WCoNi2Al4 in P4/mmm was studied in r2SCAN, where its magnetic moment equals 0.2 Bohr magnetons per atom.